{"compound": "a single Mo adatom on Cu(100) with In in a quarter of its top layer", "method": "transition-state theory on r2SCAN+rVV10", "remark": "not checked against measurements; the adatom is metastable, as it's lower once it enters or rearranges the surface; the adatom is partly embedded, or the surface buckles under it; functionals disagree on its spin; the added element's arrangement is assumed", "hopping rate per path in the easiest direction at 25 °C [s⁻¹]": 1.2e+06, "hopping rate per path in the easiest direction at 100 °C [s⁻¹]": 2.2e+07, "hopping rate per path in the easiest direction at 250 °C [s⁻¹]": 6e+08, "hopping rate per path in the easiest direction at 400 °C [s⁻¹]": 3.7e+09}
{"compound": "a single Cu adatom on W(110) with Ni in a quarter of its top layer", "method": "transition-state theory on RPBE with r2SCAN+rVV10's prefactor", "remark": "not checked against measurements; the added element's arrangement is assumed", "hopping rate per path in the easiest direction at 25 °C [s⁻¹]": 1e+06, "hopping rate per path in the easiest direction at 100 °C [s⁻¹]": 2e+07, "hopping rate per path in the easiest direction at 250 °C [s⁻¹]": 5.8e+08, "hopping rate per path in the easiest direction at 400 °C [s⁻¹]": 3.8e+09}
{"compound": "lone Mo adatom on two epitaxial Au monolayers strained to the in-plane lattice of the underlying Ru(0001)", "method": "transition-state theory on RPBE", "remark": "not checked against measurements; the added element's arrangement is assumed; the prefactor is assumed, and may be tenfold off", "hopping rate per path in the easiest direction at 25 °C [s⁻¹]": 0.92, "hopping rate per path in the easiest direction at 100 °C [s⁻¹]": 440, "hopping rate per path in the easiest direction at 250 °C [s⁻¹]": 530000, "hopping rate per path in the easiest direction at 400 °C [s⁻¹]": 2.9e+07}
{"compound": "lone Ru adatom on Ta(110) with Ru substituting for one in four surface-layer atoms", "method": "transition-state theory on r2SCAN+rVV10", "remark": "not checked against measurements; the added element's arrangement is assumed", "hopping rate per path in the easiest direction at 25 °C [s⁻¹]": 0.066, "hopping rate per path in the easiest direction at 100 °C [s⁻¹]": 33, "hopping rate per path in the easiest direction at 250 °C [s⁻¹]": 39000, "hopping rate per path in the easiest direction at 400 °C [s⁻¹]": 2e+06}
{"compound": "a single Cu adatom on one layer of pseudomorphic Cu on Ir(111)", "method": "transition-state theory on r2SCAN+rVV10", "remark": "not checked against measurements; the added element's arrangement is assumed", "hopping rate per path in the easiest direction at 25 °C [s⁻¹]": 3.9e+10, "hopping rate per path in the easiest direction at 100 °C [s⁻¹]": 8.8e+10}
{"compound": "isolated Mo adatom on 1 ML pseudomorphic Pd/Mo(110)", "method": "transition-state theory on PBEsol with r2SCAN+rVV10's prefactor", "remark": "not checked against measurements; functionals disagree on its spin; the added element's arrangement is assumed", "hopping rate per path in the easiest direction at 25 °C [s⁻¹]": 5.7, "hopping rate per path in the easiest direction at 100 °C [s⁻¹]": 1200, "hopping rate per path in the easiest direction at 250 °C [s⁻¹]": 580000, "hopping rate per path in the easiest direction at 400 °C [s⁻¹]": 1.7e+07}
{"compound": "Ru_1 on Ni(111)", "method": "transition-state theory on r2SCAN+rVV10 with RPBE's prefactor", "remark": "this method missed its lab check on barriers", "hopping rate per path in the easiest direction at 25 °C [s⁻¹]": 8.2e+10}
{"compound": "a single Si adatom on Ag(111)", "method": "transition-state theory on PBEsol with r2SCAN+rVV10's prefactor", "remark": "the same calculation in r2SCAN+rVV10 missed its lab check on barriers", "hopping rate per path in the easiest direction at 25 °C [s⁻¹]": 9.5e+10}
{"compound": "a single Co adatom on Co(0001) with Ta in a quarter of its top layer", "method": "transition-state theory on RPBE", "remark": "not checked against measurements; the added element's arrangement is assumed", "hopping rate per path in the easiest direction at 25 °C [s⁻¹]": 4.7, "hopping rate per path in the easiest direction at 100 °C [s⁻¹]": 1100, "hopping rate per path in the easiest direction at 250 °C [s⁻¹]": 610000, "hopping rate per path in the easiest direction at 400 °C [s⁻¹]": 2e+07}
{"compound": "a single Cu adatom on Rh(111) under 3% of biaxial tension", "method": "transition-state theory on r2SCAN+rVV10 with PBEsol's prefactor", "remark": "not checked against measurements; the slab's magnetism may be an artefact; only a scale, as the barrier is under 3 kT", "hopping rate per path in the easiest direction at 250 °C [s⁻¹]": 1.3e+11, "hopping rate per path in the easiest direction at 400 °C [s⁻¹]": 2.4e+11}